Calculated properties

Task: estimate the HISS result for WRuNi2 (No. 139).
Answer: incompressibility 310 GPa

Task: estimate the PET-OMat-S+D3(BJ) (machine-learned potential) result for AlB4N5 (No. 44).
Answer: incompressibility 320 GPa